First-principles data

TiPt3, (100) film, about 8 Å thick, with Ni for the outermost Pt by DFT-LDA -> density of states within about 0.2 eV of the Fermi level 1.097 states/eV per atom
MgZrPd2 [Fm-3m], (110) surface, 11.4 Å film by mBEEF -> density of states within about 0.2 eV of the Fermi level 0.661 states/eV per atom
TaRuSi [Pnma], (010) surface, 3.8 Å film by r²SCAN+SOC -> density of states within about 0.2 eV of the Fermi level 0.726 states/eV per atom
AuSbSn [P2_13, no. 198], (001) face, 13.3 Å thin film by TM (remark: doubtful) -> density of states within about 0.2 eV of the Fermi level 0.319 states/eV per atom
Ag4Sn [I4/m, no. 87], (101) face, 10.6 Å thin film by HSE -> density of states within about 0.2 eV of the Fermi level 0.236 states/eV per atom
Mo8Nb2W [C2/m, no. 12], (001) face, 6.8 Å thin film by rev-vdW-DF2 -> density of states within about 0.2 eV of the Fermi level 1.113 states/eV per atom
Fe2Mg [P6_3/mmc, no. 194], (10-10) face, 8.3 Å thin film by MGGAC -> density of states within about 0.2 eV of the Fermi level 0.634 states/eV per atom, spin polarisation near the Fermi level -50.35 %, largest spin moment on one atom 3.063 μB
pyrite lithium superoxide, (001) face, 12.0 Å thin film by GGA-PBEsol -> density of states within about 0.2 eV of the Fermi level 0.334 states/eV per atom
Ca2Cu2Ga [C2/c, no. 15], (100) face, 13.7 Å thin film by vdW-DF2 -> density of states within about 0.2 eV of the Fermi level 0.571 states/eV per atom
AuIn2Ni2 [P4/mbm, no. 127], (100) face, 10.3 Å thin film by HSE -> density of states within about 0.2 eV of the Fermi level 0.393 states/eV per atom
N3NbTiZr [I4mm, no. 107] by WC -> density of states within about 0.2 eV of the Fermi level 0.416 states/eV per atom
La3NiPt2Sn2Zn [Amm2, no. 38], (010) face, 12.9 Å thin film by r²SCAN+rVV10 -> density of states within about 0.2 eV of the Fermi level 0.660 states/eV per atom
NbNi2Sn [Fm-3m] by r²SCAN -> density of states within about 0.2 eV of the Fermi level 0.510 states/eV per atom, mean Fermi velocity 4.175 10⁵ m/s
RhB [P63/mmc], (10-10) surface, 5.8 Å film by GGA-PBEsol -> density of states within about 0.2 eV of the Fermi level 0.232 states/eV per atom
As2IrLa [R-3m, no. 166], (11-20) face, 8.1 Å thin film by optB88-vdW (remark: doubtful) -> density of states within about 0.2 eV of the Fermi level 0.473 states/eV per atom
MnN2Ni [I-42d, no. 122], (110) face, 9.0 Å thin film by HSEsol -> density of states within about 0.2 eV of the Fermi level 0.418 states/eV per atom
TiVN [P3m1] by HSE -> density of states within about 0.2 eV of the Fermi level 0.258 states/eV per atom, mean Fermi velocity 3.161 10⁵ m/s
Au4CaCd2 [I4/mmm, no. 139], (100) face, 10.6 Å thin film by v2-sregTM (remark: doubtful) -> density of states within about 0.2 eV of the Fermi level 0.389 states/eV per atom
CuNi2Ru [R3m, no. 160], (11-20) face, 5.1 Å thin film by r²SCAN -> density of states within about 0.2 eV of the Fermi level 0.954 states/eV per atom, spin polarisation near the Fermi level -25.22 %, largest spin moment on one atom 1.435 μB
MnNi3 [R-3m, no. 166], (0001) face, 16.2 Å thin film by r²SCAN -> density of states within about 0.2 eV of the Fermi level 0.641 states/eV per atom, spin polarisation near the Fermi level -52.09 %, largest spin moment on one atom 3.896 μB
CrIrNi, (010)-cut slab, film thickness ~8 Å, plane indexed on the ordered lattice by HSE -> density of states within about 0.2 eV of the Fermi level 0.563 states/eV per atom
Mg3Y2 [P4/mmm, no. 123], (110) face, 5.3 Å thin film by GGA-PBEsol -> density of states within about 0.2 eV of the Fermi level 1.013 states/eV per atom
Co5Fe2Si [Pbam, no. 55], (100) face, 12.0 Å thin film by GGA-PBEsol -> density of states within about 0.2 eV of the Fermi level 0.787 states/eV per atom, spin polarisation near the Fermi level -27.82 %, largest spin moment on one atom 2.944 μB
CoMnS3 [P2_1/m, no. 11], (010) face, 6.5 Å thin film by r²SCAN -> density of states within about 0.2 eV of the Fermi level 0.320 states/eV per atom, spin polarisation near the Fermi level 86.14 %, largest spin moment on one atom 3.603 μB